Within r2SCAN, SrPtN in P4/mmm is found to have a Sr-4d N(EF) per eV per Sr atom of 0.19, a Pt-5d N(EF) per eV per Pt atom of 0.34 and a N-2p N(EF) per eV per N atom of 0.32.